PBE run on SrCaTi2O6 (space group I-42m), Sr-site Ba (BaSr), 1 of 4 replaced finished: substitution energy = 0.6 eV
r2SCAN run on Sc2O3 (space group R-3c), O-site As (AsO), 1 of 24 replaced finished: substitution energy = 9.1 eV
SevenNet-0 (machine-learned potential) run on Al4PAs2Sb (space group P-42m), Si substituting for P, 1 in 8 finished: substitution energy = 1.5 eV
revPBE run on GaAlO3 (space group R3c), Ga-site Pb (PbGa), 1 of 8 replaced (remark: doubtful: it includes the strain energy of another functional's geometry) finished: substitution energy = 4.2 eV
MACE-MPA-0 (machine-learned potential) run on PtZnSn2 (space group P-3m1), Pt-site Fe (FePt), 1 of 9 replaced finished: substitution energy = 1.6 eV
SevenNet-0 (machine-learned potential) run on InN, In-site Ge (GeIn), 1 of 18 replaced finished: substitution energy = -0.3 eV
PBEsol run on Sr3Ge2As4 (space group P2_1/c), As-site S (SAs) (site 2 of 4), 1 of 16 replaced finished: substitution energy = -1.0 eV
PBEsol run on Mg2AgZn (space group Fm-3m), Ag-site Cd (CdAg), 1 of 8 replaced (remark: doubtful: it includes the strain energy of another functional's geometry) finished: substitution energy = 0.4 eV